DFT results

RPBE//rev-vdW-DF2 run on Rh2Si (102) (space group Pnma), outer planes as cut: Rh/Rh/Rh/Rh at depths of 0.0/0.2/0.3/0.5 Å, axes: 5.5 × 3.9 × 7.4 Å (remark: not checked against measurements) finished: E_vac − EF = 4.53 eV
r2SCAN+rVV10 run on a free-standing (100) film of 6 cation layers cut from monoclinic (P21/c) Hf0.5Zr0.5O2, Hf and Zr in alternate planes, with 1 × (O replaced by 2 Cl) on each face per 27 Å² cell (remark: not checked against measurements) finished: average cation Bader charge in cation layer 1 from the surface (averaged over both surfaces) = 2.55 e, average cation Bader charge in cation layer 2 from the surface (averaged over both surfaces) = 2.66 e, average cation Bader charge in cation layer 3 from the surface (averaged over both surfaces) = 2.66 e
r2SCAN meta-GGA run on Cl at the Σ11 (332)[1-10] symmetric tilt grain boundary of fcc Cu, areal solute density 1/1.20 nm⁻² (remark: only its sign was checked against measurements) finished: Δ(2γ_int) per solute atom in the Rice-Wang model, solute in the as-cleaved position (negative = embrittling) = -2.06 eV, change in work of separation per unit area (solute left in its as-cleaved position) = -0.28 J m⁻²
LAK on r2SCAN geometries run on Sb-substituted SnO2 (P42/mnm, 2.08% of the Sn sublattice, dopant concentration 5.7×10²⁰ cm⁻³), neutral dopants arranged periodically, fixed undoped r2SCAN cell, without spin-orbit interaction (remark: not checked against measurements) finished: EF − E_CBM = 0.850 eV
r2SCAN+rVV10 run on sphalerite-type ZnS(110) with a 2:1 mix of molecular and dissociated (SH + H) H2S, totaling one molecule per surface Zn, band of the S-H stretch of SH2 bonded to Zn (mixed with the S-H stretch of SH bonded to Zn; the highest in wavenumber of 6 such; one mode per cell), 1.2 nm² per periodic cell (remark: not checked against measurements) finished: per-cell infrared absorption intensity for light polarized normal to the surface = 0.0 km/mol
optB88-vdW//r2SCAN+rVV10 run on clean (100)-oriented TiN surface, reaction Ru(dmbd)(CO)3 → Ru(dmbd)(CO)2* + CO* (Ru(dmbd)(CO)3 = tricarbonyl(2,3-dimethylbutadiene)ruthenium) at a full inhibitor layer of pyridine (bound by pyridine → C5H4N* + ½ H2; 4.5 per nm²), less one molecule per cell,, in-plane cell area 1.78 nm² (remark: not checked against measurements) finished: apparent barrier (transition state vs. separated reactants) = 0.83 eV, shift of the transition-state energy by the inhibitor, inhibited less uninhibited surface, each at its best site = 1.67 eV, ΔEr for forming the adsorbed products from the non-interacting reactants = -0.04 eV
PBE0-D3(BJ)/SMD//B3LYP-D4 with no outer waters run on the aqueous equilibrium [Cu(H2O)4]⁺ + C2H4N4 ⇌ [Cu(C2H4N4)(H2O)2]⁺ + 2 H2O, ligand, in any protonation state: 3-amino-1,2,4-triazole (remark: the same calculation in ωB97M-V/SMD missed its lab check; the method's mean absolute error on like measurements is 8.8 log units) finished: log K for binding at 25 °C = 8.0
r2SCAN + Landauer transport run on NiSi (MnP-type) (111) twin GB with C interstitials, 0.88 solute atoms/nm² (remark: this method missed its lab check on pure metals' clean boundaries; may not be converged) finished: RA_doped − RA_clean = -0.070 fΩ m², area-specific resistance = 1.48 fΩ m², mean electron reflectivity = 47.6 %, Landauer conductance per unit cross-sectional area = 0.3210 ×10¹⁵ S/m²
HSE06 (partly with r2SCAN force constants) + T-matrix and Boltzmann transport run on c-boron monoarsenide, point defect Zr_B, defect charge +1, Zr in a relaxed off-site position, scattering by free carriers excluded, 1e20 defects per cm³ (remark: the same calculation in r2SCAN missed its lab check on dopants that give free carriers; from a small supercell, whose images affect the defect strongly) finished: mode-averaged phonon-defect scattering rate at ν = 1.5 THz = 1.1 ns⁻¹, mode-averaged phonon-defect scattering rate at ν = 2 THz = 4.3 ns⁻¹, mode-averaged phonon-defect scattering rate at ν = 3 THz = 100 ns⁻¹, mode-averaged phonon-defect scattering rate at ν = 4 THz = 160 ns⁻¹, mode-averaged phonon-defect scattering rate at ν = 6 THz = 98 ns⁻¹, mode-averaged phonon-defect scattering rate at ν = 8 THz = 99 ns⁻¹
optB88-vdW//rev-vdW-DF2 run on CH3C(O)CHC(CH2)O* → CH2C(O)CHC(CH2)O* + H* on Ni(111) (remark: the same calculation in rev-vdW-DF2 missed its lab check) finished: forward barrier Ea,fwd, referenced to the adsorbed reactant = 0.66 eV
PBEsol on HSE06 geometries run on InGaZnO4 (indium gallium zinc oxide) (space group P2/m), (Hf_In + V_In) complex, Ga and Zn ordered in rows, charge -1, spin 1/2, on the In site with 6 O at a mean 2.19 Å and the In site with 6 O at a mean 2.19 Å, about C1 symmetry, nucleus: In with 6 O at 2.10 to 2.26 Å, 2.23 Å from the atom with the most spin (remark: the isotropic part lacks core polarization) finished: ¹¹⁵In isotropic hyperfine constant = -85.4 MHz, anisotropic ¹¹⁵In hyperfine interaction constant b (A∥ = a + 2b) = -1.72 MHz
r2SCAN-D4//ωB97X-D3(BJ) run on product complex of the gas-phase oxygen transfer Rh(acac) + N2O → RhO(acac) + N2, triplet; acac: acetylacetonate (remark: not checked against measurements; a ground state's spin is unsure) finished: H_rel (298 K, separated reactants as zero) = -326.4 kJ/mol
r2SCAN+rVV10 run on amorphous HfO2 bearing 6.7 OH per nm², with adsorbed HCHO, adsorbed without dissociation, 0.84/nm² (remark: not checked against measurements; one small patch, and a learned potential made the glass; at best metastable, as a reacted form is lower in r2SCAN+rVV10; a bond of the surface opens) finished: E_slab+ads − E_slab − E_ads,free = -0.98 eV
ωB97X-D3(BJ) run on gaseous InH2(NMe2)⁻, doublet, anion of: (dimethylamido)dihydridoindium finished: ZPE correction = 2.474 eV
PBEsol on r2SCAN geometries run on Mo (molybdenum) (space group Im-3m), (112) CTB, 3% out-of-plane tensile strain, with work against the resulting constant stress counted in the energy (remark: not checked against measurements) finished: fault energy per unit area = 498 mJ/m²
CCSD(T)//ωB97X-D3(BJ) run on the gas-phase dissociative electron attachment e⁻ + SiF3(SMe) → SiF3⁻ + SMe (remark: not checked against measurements) finished: thermochemical reaction threshold ΔE(0 K) = 1.64 eV
HISS run on V_Si near the 4H-SiC/SiO2 interface, SiO2 on both polar faces, within the 4H-SiC layer, 6.4 Å from its C-polar (000-1) face adjoining SiO2 at interface 2, site bonded to 4 C (remark: one site in one model; the defect moves or rebonds away from this site; the same calculation in HSE06 missed its lab check) finished: position of the +2/+1 charge transition level relative to the valence-band maximum of 4H-SiC = 1.45 eV, position of the +1/-1 charge transition level relative to the valence-band maximum of 4H-SiC = 2.24 eV
transition-state theory on HSE06-D3(BJ)//r2SCAN+rVV10 run on a-SiO2 slab with 4.1 surface OH per nm², reaction [C2H3O2]* + Zr(NMe2)4 → NMe2* + [C2H3O2]Zr(NMe2)3 (Zr(NMe2)4 = tetrakis(dimethylamido)zirconium) at a full inhibitor layer of acetic acid (bound by AcOH + OH* → C2H3O2* + H2O; 3.4 per nm²), less one molecule per cell,, in-plane cell area 1.45 nm², pressure of the gas 10 Pa (remark: not checked against measurements; an unconfirmed saddle; one patch of a glass that a learned potential made; the slab has a lower form; with estimated vibrations) finished: log10(net TOF / s⁻¹) at 150 °C, without competing reactions = -0.1, log10(net TOF / s⁻¹) at 250 °C, without competing reactions = -1.1, log10(net TOF / s⁻¹) at 350 °C, without competing reactions = -1.7
PBE0-D3(BJ) run on gas-phase reaction Al(CH3CH(CH2)CH3)I2 → Al(CH3CH(CH2)CH3)I + I (remark: not checked against measurements) finished: enthalpy of reaction at 298 K = 332.9 kJ/mol, ΔS_rxn (298 K, 1 bar) = 133 J/(mol K)
r2SCAN on HSE06 geometries run on wurtzite ZnO (space group P63mc), As on O's site, charge 0, spin 1/2, about Cs symmetry, nucleus: O with 4 Zn at 1.97 to 1.98 Å, 3.21 Å from the atom with the most spin finished: quadrupolar coupling constant χ of oxygen-17 = -0.95 MHz, site spin magnetisation (Voronoi-cell integration) = 0.067 electrons
DFT (PBEsol) run on Ru at the Σ11 (113)[1-10] symmetric tilt grain boundary in fcc Rh, 1.19 solute atoms/nm² (remark: the same calculation in r2SCAN missed its lab check; the solute's site lies off the boundary plane) finished: energy change on moving the solute from its most stable bulk Rh site to the most stable segregation site (negative if bound) = -0.01 eV
r2SCAN meta-GGA run on indium zinc oxide (amorphous, 1 In per 1 Zn), O atom (bonded to 3 In and 1 Zn at 2.08 to 2.25 Å), undefected host, quenched structure no. 2 (remark: such values missed their lab check; a learned potential made the glass) finished: ¹⁷O C_Q = -2.89 MHz, quadrupolar asymmetry parameter ηQ = 0.67
r2SCAN+rVV10 run on initially bare Si(100), with buckled dimers (p(2×2)), after adsorbing 5.1 HCl per nm², removal of one surface atom as SiHCl(g), 1.18 nm² cell (remark: not checked against measurements; a rebuilt layer, which a real surface needn't reach; an upper bound) finished: removal energy at the easiest site found, with any ligands taken from the surface = 4.22 eV
scalar-relativistic r2SCAN run on an isolated pair of neutral Ar and Pt atoms, lowest electronic state found, the interaction energy over the bare nuclei's repulsion (remark: not checked against measurements; lacks spin-orbit coupling, which matters here) finished: screening function φ(1 Å) = 0.00700, screening function φ(1.1 Å) = 0.00486, screening function φ(1.2 Å) = 0.00337, screening function φ(1.3 Å) = 0.00232, screening function φ(1.4 Å) = 0.00157, screening function φ(1.5 Å) = 0.00104